* BeZnSi₂N₄ in I-4, #82, at T = 600 K: DFT-r2SCAN a-axis κph within one 100 nm crystallite 12 W m⁻¹ K⁻¹, b-axis κph within one 100 nm crystallite 12 W m⁻¹ K⁻¹, c-axis κph within one 100 nm crystallite 13 W m⁻¹ K⁻¹
* C15 Ir₂Ho: DFT-r2SCAN total e–ph coupling constant 0.36, relative contribution of the three lowest phonon branches to λ 19 %, superconducting critical temperature Tc in the absence of 4f moments 0.00 K, superconducting critical temperature Tc in anisotropic theory with 4f magnetism ignored 0.12 K, electronic specific heat coefficient γ including electron-phonon enhancement 5.0 mJ/(K² mol of formula units), N(EF) for both spins 0.52 per eV per atom
* eta-Ni₃Ti in P6₃/mmc, #194, at T = 600 K: DFT-r2SCAN phonon frequency below which 50% of the heat is carried 131 cm⁻¹, phonon frequency below which 90% of the heat is carried 215 cm⁻¹
* Y₂O₆S in C2/c, #15: DFT-r2SCAN highest infrared-active longitudinal optical mode frequency 1240 cm⁻¹
* PtLaO₃ in Pbcm, #57: DFT-r2SCAN vib. free energy (50 K) 55 meV/atom, vib. free energy (100 K) 52 meV/atom, vib. free energy (200 K) 39 meV/atom, vib. free energy (298 K) 17 meV/atom, vib. free energy (600 K) -87 meV/atom, vib. free energy (1000 K) -282 meV/atom
* BaYCuFeO5 in P4mm, at 300 K: r²SCAN+U κ-weighted median phonon group velocity for transport along the most conductive direction 2.4 km/s, median lifetime of the phonons responsible for heat conduction along the easiest heat-flow direction 4.9 ps
* PtCaP in Pmc2₁, #26, p-type carriers: r²SCAN + SOC (remark: The undoped crystal's own electrons and holes change the coefficient by 10 μV/K or more up to 10²⁰ per cm³ at 300 K, up to 10²⁰ at 600 K and up to 10²¹ at 900 K, and the second set's often at heavier doping and lower temperature too. Those values, of which some even have their sign reversed, hang on the overlap, and on giving electrons and holes the same relaxation time. r2SCAN can close a real gap. HSE06 gives these bands no gap) Seebeck coefficient (1e+18 cm⁻³ doping, 900 K) -42 uV/K, Seebeck coefficient (1e+19 cm⁻³ doping, 900 K) -41 uV/K, Seebeck coefficient (1e+20 cm⁻³ doping, 900 K) -22 uV/K, Seebeck coefficient (1e+21 cm⁻³ doping, 900 K) 55 uV/K
* Zr₂PrF₁₁ in Ibam, #72: DFT-r2SCAN single-axis rms displacement u_rms (Pr, 298 K) 0.069 angstrom, single-axis rms displacement u_rms (Zr, 298 K) 0.068 angstrom, single-axis rms displacement u_rms (F, 298 K) 0.136 angstrom
* La2Zn6Ge3 in P-62m: DFT-r2SCAN mean linear expansion coefficient α at 100 K 12.9 ppm/°C, mean linear expansion coefficient α at 200 K 15.9 ppm/°C, mean linear expansion coefficient α at 300 K 16.6 ppm/°C, mean linear expansion coefficient α at 400 K 16.9 ppm/°C, mean linear expansion coefficient α at 500 K 17.0 ppm/°C, mean linear expansion coefficient α at 700 K 17.1 ppm/°C
* SnMgAg₂S₄ in P-42m, #111, n-type conduction: HSE06 + SOC maximum S²σ/τ at 300 K 3.0 ×10¹⁰ W/(m K² s), maximum S²σ/τ at 600 K 9.8 ×10¹⁰ W/(m K² s), maximum S²σ/τ at 900 K 19 ×10¹⁰ W/(m K² s)
* Sr₄As₂O in I4/mmm, #139, n-type conduction: HSE06 + SOC maximum S²σ/τ at 300 K 2.6 ×10¹⁰ W/(m K² s), maximum S²σ/τ at 600 K 6.7 ×10¹⁰ W/(m K² s), maximum S²σ/τ at 900 K 14 ×10¹⁰ W/(m K² s)
* MnBa₃Sb₂O₉ in C2/c, #15, at T = 300 K: r²SCAN+U phonon frequency below which 50% of the heat is carried 60 cm⁻¹, phonon frequency below which 90% of the heat is carried 344 cm⁻¹